{"compound": "Y4PtIn3", "space_group": "P4/mmm", "method": "r2SCAN", "remark": "metallic, and in good metals electrons carry most of the heat", "bulk over shear modulus": 2.55, "longitudinal sound speed [km/s]": 3.81, "transverse sound speed [km/s]": 1.93, "mean sound speed [km/s]": 2.17, "Debye temperature [K]": 220, "minimum lattice thermal conductivity [W/(m K)]": 0.50}
{"compound": "SrAgZn2", "space_group": "Pmn2_1", "method": "r2SCAN", "remark": "metallic, and in good metals electrons carry most of the heat", "bulk over shear modulus": 2.27, "longitudinal sound speed [km/s]": 3.47, "transverse sound speed [km/s]": 1.83, "mean sound speed [km/s]": 2.04, "Debye temperature [K]": 214, "minimum lattice thermal conductivity [W/(m K)]": 0.49}
{"compound": "beta-zinc diphosphide", "space_group": "P2_1/c", "experiment": "Debye temperature = 288 K (β, monoclinic)", "method": "r2SCAN", "bulk over shear modulus": 1.60, "longitudinal sound speed [km/s]": 6.21, "transverse sound speed [km/s]": 3.62, "mean sound speed [km/s]": 4.02, "Debye temperature [K]": 443, "minimum lattice thermal conductivity [W/(m K)]": 1.0}
{"compound": "SrFePdAs2", "space_group": "I-4m2", "method": "r2SCAN", "remark": "metallic, and in good metals electrons carry most of the heat", "bulk over shear modulus": 2.46, "longitudinal sound speed [km/s]": 3.83, "transverse sound speed [km/s]": 1.97, "mean sound speed [km/s]": 2.20, "Debye temperature [K]": 241, "minimum lattice thermal conductivity [W/(m K)]": 0.58}
{"compound": "C18H14F4I2N2S2", "space_group": "P-1", "method": "r2SCAN+rVV10", "bulk over shear modulus": 1.97, "longitudinal sound speed [km/s]": 2.78, "transverse sound speed [km/s]": 1.53, "mean sound speed [km/s]": 1.71, "Debye temperature [K]": 220, "minimum lattice thermal conductivity [W/(m K)]": 0.61}
{"compound": "LaIr3Si7", "space_group": "R-3c", "method": "r2SCAN", "bulk over shear modulus": 1.41, "longitudinal sound speed [km/s]": 6.32, "transverse sound speed [km/s]": 3.82, "mean sound speed [km/s]": 4.22, "Debye temperature [K]": 502, "minimum lattice thermal conductivity [W/(m K)]": 1.2}
{"compound": "SrY2PtO5", "space_group": "P4/mbm", "method": "r2SCAN", "bulk over shear modulus": 3.08, "longitudinal sound speed [km/s]": 5.36, "transverse sound speed [km/s]": 2.55, "mean sound speed [km/s]": 2.87, "Debye temperature [K]": 358, "minimum lattice thermal conductivity [W/(m K)]": 1.0}
{"compound": "SrY5Te6", "space_group": "C2/m", "method": "r2SCAN+rVV10", "remark": "metallic, and in good metals electrons carry most of the heat", "bulk over shear modulus": 2.20, "longitudinal sound speed [km/s]": 4.08, "transverse sound speed [km/s]": 2.17, "mean sound speed [km/s]": 2.43, "Debye temperature [K]": 233, "minimum lattice thermal conductivity [W/(m K)]": 0.49}
{"compound": "Ti6Al2N", "space_group": "I4/mmm", "method": "r2SCAN", "remark": "metallic, and in good metals electrons carry most of the heat", "bulk over shear modulus": 2.80, "longitudinal sound speed [km/s]": 6.99, "transverse sound speed [km/s]": 3.44, "mean sound speed [km/s]": 3.86, "Debye temperature [K]": 465, "minimum lattice thermal conductivity [W/(m K)]": 1.3}
{"compound": "NaSr3TaO6", "space_group": "R-3c", "method": "r2SCAN", "bulk over shear modulus": 1.76, "longitudinal sound speed [km/s]": 5.53, "transverse sound speed [km/s]": 3.14, "mean sound speed [km/s]": 3.50, "Debye temperature [K]": 426, "minimum lattice thermal conductivity [W/(m K)]": 1.1}
{"compound": "K3BiP2S8", "space_group": "P212121", "method": "r2SCAN+rVV10", "bulk over shear modulus": 2.04, "longitudinal sound speed [km/s]": 3.30, "transverse sound speed [km/s]": 1.80, "mean sound speed [km/s]": 2.00, "Debye temperature [K]": 202, "minimum lattice thermal conductivity [W/(m K)]": 0.44}
{"compound": "Pt3Ga4", "space_group": "C2/m", "method": "r2SCAN", "remark": "metallic, and in good metals electrons carry most of the heat", "bulk over shear modulus": 3.20, "longitudinal sound speed [km/s]": 3.37, "transverse sound speed [km/s]": 1.58, "mean sound speed [km/s]": 1.78, "Debye temperature [K]": 202, "minimum lattice thermal conductivity [W/(m K)]": 0.53}
{"compound": "CaLa2Bi9", "space_group": "P4/mmm", "method": "r2SCAN+rVV10", "remark": "metallic, and in good metals electrons carry most of the heat", "bulk over shear modulus": 4.02, "longitudinal sound speed [km/s]": 2.74, "transverse sound speed [km/s]": 1.18, "mean sound speed [km/s]": 1.34, "Debye temperature [K]": 127, "minimum lattice thermal conductivity [W/(m K)]": 0.29}
{"compound": "GdCoH6", "space_group": "R-3m", "method": "r2SCAN", "bulk over shear modulus": 1.52, "longitudinal sound speed [km/s]": 5.09, "transverse sound speed [km/s]": 3.01, "mean sound speed [km/s]": 3.33, "Debye temperature [K]": 507, "minimum lattice thermal conductivity [W/(m K)]": 1.6}
{"compound": "Ag6TaF12", "space_group": "R-3", "method": "r2SCAN", "remark": "metallic, and in good metals electrons carry most of the heat", "bulk over shear modulus": 9.73, "longitudinal sound speed [km/s]": 2.94, "transverse sound speed [km/s]": 0.88, "mean sound speed [km/s]": 1.01, "Debye temperature [K]": 119, "minimum lattice thermal conductivity [W/(m K)]": 0.41}
{"compound": "WCr2Si6", "space_group": "C222", "method": "r2SCAN", "bulk over shear modulus": 1.30, "longitudinal sound speed [km/s]": 8.05, "transverse sound speed [km/s]": 4.96, "mean sound speed [km/s]": 5.47, "Debye temperature [K]": 707, "minimum lattice thermal conductivity [W/(m K)]": 1.9}
{"compound": "Zr2RuPt3Si4", "space_group": "P-4m2", "method": "r2SCAN", "remark": "metallic, and in good metals electrons carry most of the heat", "bulk over shear modulus": 2.72, "longitudinal sound speed [km/s]": 5.36, "transverse sound speed [km/s]": 2.66, "mean sound speed [km/s]": 2.99, "Debye temperature [K]": 353, "minimum lattice thermal conductivity [W/(m K)]": 0.94}
{"compound": "AuAsTe2", "space_group": "P2", "method": "r2SCAN+rVV10", "bulk over shear modulus": 3.31, "longitudinal sound speed [km/s]": 2.30, "transverse sound speed [km/s]": 1.07, "mean sound speed [km/s]": 1.20, "Debye temperature [K]": 115, "minimum lattice thermal conductivity [W/(m K)]": 0.26}
{"compound": "Y3Mg3ZnAl2", "space_group": "P-62m", "method": "r2SCAN", "remark": "metallic, and in good metals electrons carry most of the heat", "bulk over shear modulus": 1.85, "longitudinal sound speed [km/s]": 5.30, "transverse sound speed [km/s]": 2.97, "mean sound speed [km/s]": 3.30, "Debye temperature [K]": 345, "minimum lattice thermal conductivity [W/(m K)]": 0.77}
{"compound": "Hf3Nb2Ga3", "space_group": "P6_3/mcm", "method": "r2SCAN", "remark": "metallic, and in good metals electrons carry most of the heat", "bulk over shear modulus": 1.61, "longitudinal sound speed [km/s]": 5.05, "transverse sound speed [km/s]": 2.95, "mean sound speed [km/s]": 3.27, "Debye temperature [K]": 369, "minimum lattice thermal conductivity [W/(m K)]": 0.88}
{"compound": "Na2PtBr6", "space_group": "R-3", "method": "r2SCAN+rVV10", "bulk over shear modulus": 1.85, "longitudinal sound speed [km/s]": 2.47, "transverse sound speed [km/s]": 1.38, "mean sound speed [km/s]": 1.54, "Debye temperature [K]": 152, "minimum lattice thermal conductivity [W/(m K)]": 0.32}
{"compound": "NbP2Se6", "space_group": "P1", "method": "r2SCAN+rVV10", "bulk over shear modulus": 1.40, "longitudinal sound speed [km/s]": 2.96, "transverse sound speed [km/s]": 1.79, "mean sound speed [km/s]": 1.98, "Debye temperature [K]": 199, "minimum lattice thermal conductivity [W/(m K)]": 0.42}
{"compound": "CsAgSnF6", "space_group": "P312", "method": "r2SCAN", "bulk over shear modulus": 4.37, "longitudinal sound speed [km/s]": 2.69, "transverse sound speed [km/s]": 1.13, "mean sound speed [km/s]": 1.27, "Debye temperature [K]": 136, "minimum lattice thermal conductivity [W/(m K)]": 0.35}
{"compound": "BaSnV2O8", "space_group": "P-3", "method": "r2SCAN", "bulk over shear modulus": 1.02, "longitudinal sound speed [km/s]": 3.96, "transverse sound speed [km/s]": 2.58, "mean sound speed [km/s]": 2.83, "Debye temperature [K]": 338, "minimum lattice thermal conductivity [W/(m K)]": 0.82}
{"compound": "CaBi2S4", "space_group": "R-3m", "method": "r2SCAN+rVV10", "bulk over shear modulus": 1.64, "longitudinal sound speed [km/s]": 3.58, "transverse sound speed [km/s]": 2.08, "mean sound speed [km/s]": 2.31, "Debye temperature [K]": 234, "minimum lattice thermal conductivity [W/(m K)]": 0.50}
{"compound": "Mg2Zr2Ag", "space_group": "I4/mmm", "method": "r2SCAN", "remark": "metallic, and in good metals electrons carry most of the heat", "bulk over shear modulus": 1.93, "longitudinal sound speed [km/s]": 4.71, "transverse sound speed [km/s]": 2.61, "mean sound speed [km/s]": 2.91, "Debye temperature [K]": 313, "minimum lattice thermal conductivity [W/(m K)]": 0.72}
{"compound": "Fe5Al3B2", "space_group": "P4/mbm", "method": "r2SCAN", "remark": "metallic, and in good metals electrons carry most of the heat", "bulk over shear modulus": 2.72, "longitudinal sound speed [km/s]": 6.22, "transverse sound speed [km/s]": 3.09, "mean sound speed [km/s]": 3.47, "Debye temperature [K]": 468, "minimum lattice thermal conductivity [W/(m K)]": 1.4}
{"compound": "Sr4Nb2O9", "space_group": "P6_3/m", "method": "r2SCAN", "bulk over shear modulus": 2.17, "longitudinal sound speed [km/s]": 5.62, "transverse sound speed [km/s]": 3.00, "mean sound speed [km/s]": 3.36, "Debye temperature [K]": 399, "minimum lattice thermal conductivity [W/(m K)]": 1.0}
{"compound": "Ag3AuF12", "space_group": "P-1", "method": "r2SCAN", "bulk over shear modulus": 2.15, "longitudinal sound speed [km/s]": 2.63, "transverse sound speed [km/s]": 1.41, "mean sound speed [km/s]": 1.57, "Debye temperature [K]": 193, "minimum lattice thermal conductivity [W/(m K)]": 0.51}
{"compound": "Ti6Ga2O", "space_group": "Fm-3m", "method": "r2SCAN", "bulk over shear modulus": 2.42, "longitudinal sound speed [km/s]": 6.39, "transverse sound speed [km/s]": 3.30, "mean sound speed [km/s]": 3.69, "Debye temperature [K]": 449, "minimum lattice thermal conductivity [W/(m K)]": 1.2}
{"compound": "Na3OBr", "space_group": "Pm-3m", "method": "r2SCAN", "bulk over shear modulus": 1.42, "longitudinal sound speed [km/s]": 4.89, "transverse sound speed [km/s]": 2.95, "mean sound speed [km/s]": 3.26, "Debye temperature [K]": 366, "minimum lattice thermal conductivity [W/(m K)]": 0.85}
{"compound": "Ca2In", "space_group": "P6_3/mmc", "method": "r2SCAN", "remark": "metallic, and in good metals electrons carry most of the heat", "bulk over shear modulus": 2.17, "longitudinal sound speed [km/s]": 3.82, "transverse sound speed [km/s]": 2.04, "mean sound speed [km/s]": 2.28, "Debye temperature [K]": 214, "minimum lattice thermal conductivity [W/(m K)]": 0.44}